Simulation summary

Q: What does ωB97M-V//PBE0-D3(BJ) give for the gas-phase reaction ZrCl3(acac) → ZrCl3 + acac (acac: acetylacetonato) (remark: not checked against measurements)?
A: The bond dissociation enthalpy at 298 K is 497.3 kJ/mol, the Gibbs energy of reaction at 298 K and 1 bar is 437 kJ/mol, the Gibbs energy of reaction at 500 K and 1 bar is 395 kJ/mol and the Gibbs energy of reaction at 700 K and 1 bar is 354 kJ/mol.